DFT results

native oxide of tungsten, modeled as amorphous WO$_3$ with 4.1 OH per nm², reaction [C4H12NSi]H* + MoO2Cl2 → [C4H12NSi]MoO2Cl* + HCl at a full inhibitor layer of bis(dimethylamino)dimethylsilane (bound by SiMe2(NMe2)2 + 2 H* → SiC4H13N* + C2H7N; 2.0 per nm²), A = 1.46 nm², P = 10 Pa / transition-state theory on HSE06-D3(BJ)//r²SCAN+rVV10 (remark: not checked against measurements; from a constrained structure, not a true saddle; one patch of a glass that a learned potential made; other bonds change too; the reference layer relaxed to a lower form; with estimated vibrations) / Arrhenius activation energy of the reaction from the adsorbed state (400 °C): 0.90 eV / log10 of the rate constant of the reaction from the adsorbed state in s⁻¹ (400 °C): 6.5 / log10 of the reaction probability per collision (400 °C): -4.7
bare Cu(100), ordered monolayer of the phosphonic acid C6H7O3P (R-PO(OH)2 → RPO3* + H2, R = phenyl), 5.26 molecules per nm², 2 per cell / BEEF-vdW on rev-vdW-DF2 geometries (remark: this kind of calculation missed its lab check; such changes were mostly too negative) / change in work function on coating: 0.13 eV
NiSi$_2$ thermal ALD (Ni(CH2CHCH2)Cp/purge/SiH$_3$CH$_3$/purge) on Si-terminated NiSi$_2$(111), doses: 10 Pa for 2 s then 100 Pa for 10 s, with 5 s purges / a mean-field microkinetic model on r²SCAN+rVV10//rev-vdW-DF2 (worse than guessing on published processes) (remark: this model missed its lab check; growth from the precursor alone may be false; the model has no sink for the precursor's carbon, so any that stays limits growth; saturation is unsure, as dense layers rebuild the surface; self-limited growth, with solid SiC favoured) / net Ni growth per cycle (400 °C): 7.7 atoms/nm² / net Si growth per cycle (400 °C): 15 atoms/nm²
tetragonal MoSi$_2$ (I4/mmm), randomly distributed O interstitials, concentration of 3.2 per 100 host sites / DFT-PBEsol / density of states at the Fermi level: 0.089 states/(eV atom)
reaction Si3H8* → SiH3SiH2* + SiH3* on Si-terminated C54-TiSi2(111) precovered with 8.8 Si per nm², cell cross-section 1.36 nm^2 / optB88-vdW//rev-vdW-DF2 (remark: the same calculation in rev-vdW-DF2 missed its lab check on clean surfaces' barriers) / activation barrier from the adsorbed reactant: 0.99 eV / reverse activation barrier from the separately adsorbed products: 1.79 eV / energy of the transition state relative to the gas-phase reactant: 0.37 eV
HfO$_2$ in the polar orthorhombic Pca2_1 structure with Gd replacing 6.25% and Sc replacing 6.25% of the cations, charge-balanced by vacancies on 3.12% of the O sites, zero stress, one Hf$_{28}$Gd$_2$Sc$_2$O$_{62}$ SQS supercell, coherent switching path through the t-phase / DFT (LDA) (remark: the same calculation in r2SCAN+rVV10 missed its lab check; real films switch at far lower fields) / intrinsic coercive field from the path's steepest slope (forward): 9.6 MV/cm / intrinsic coercive field from the path's steepest slope (backward): 6.0 MV/cm
the aqueous cleavage of the Y-O bond of Y(OH)2(H2O)-OY(OH)2(H2O) (a cluster model of Y2O3) by F⁻, 3 further explicit waters, etchant at 1 mol/L, a path on which the metal first binds the new group / LC-ωPBE-D3(BJ)/SMD//B3LYP-D4 (remark: this method missed its lab check; includes the metal's uptake of water; the metal may hold too few waters; forms with a further bridge, which can be much lower, were left out) / Gibbs energy of the reactant complex relative to the separated reactants (25 °C): -42.6 kJ/mol / Gibbs energy of the first transition state relative to the separated reactants (Y-F forms, 25 °C): 4.4 kJ/mol / Gibbs energy of the intermediate relative to the separated reactants (with the bond whole and a new group other than water on the metal, 25 °C): -65.9 kJ/mol / Gibbs energy of the second transition state relative to the separated reactants (Y-O breaks, 25 °C): 0.9 kJ/mol / Gibbs energy of the product complex relative to the separated reactants (25 °C): -0.2 kJ/mol
IrSi(011) (Si termination, axes b < a < c) with a CH$_3$O adlayer, cell cross-section 1.57 nm^2 / RPBE//rev-vdW-DF2 (remark: not checked against measurements; the surface itself rearranges) / mean formation energy per adsorbate (6.4 per nm², against CH4(g), H2O(g) and H2(g)): 0.75 eV / mean formation energy per adsorbate (7.6 per nm², against CH4(g), H2O(g) and H2(g)): 1.03 eV / mean formation energy per adsorbate (8.9 per nm², against CH4(g), H2O(g) and H2(g)): 1.23 eV / mean formation energy per adsorbate (10.2 per nm², against CH4(g), H2O(g) and H2(g)): 1.44 eV
gas-phase reaction HfEt(OMe)3 → HfH(OMe)3 + C2H4 / CCSD(T)//PBE0-D3(BJ) (remark: not checked against measurements) / reaction enthalpy at 298 K: 112.9 kJ/mol
rutile SnO$_2$ (P4$_2$/mnm), tin-site gallium (GaSn), charge 0, spin 1/2, about C2v symmetry, nucleus: Sn with 6 O at 2.05 to 2.09 Å, 4.84 Å from the atom with the most spin, mean of 4 alike / r²SCAN on HSE06 geometries / net spin on the atom (in its Voronoi cell): 0.000 electrons
gas-phase reaction Ir(MeCp)(chd) + H2 → IrH(chd) + MeCpH, chd: 1,3-cyclohexadiene / PBE0-D3(BJ) (remark: not checked against measurements; the saddle lies below the separated products; oxidative addition wasn't searched) / activation enthalpy at 298 K (one step, from separated reactants): 143.5 kJ/mol / activation entropy at 298 K and 1 bar (one step, from separated reactants): -121 J/(mol K)
cubic W (Im$\bar{3}$m), relaxed [111] tensile loading at a fixed hydrostatic pressure of 8 GPa, with the pressurized crystal as the stress and strain reference / DFT-PBEsol / true tensile stress (at 15% tensile strain): 36.6 GPa / true tensile stress (at 17.5% tensile strain): 40.4 GPa / true tensile stress (at 20% tensile strain): 43.3 GPa / true tensile stress (at 22.5% tensile strain): 45.2 GPa / true tensile stress (at 25% tensile strain): 45.5 GPa / true tensile stress (at 27.5% tensile strain): 44.2 GPa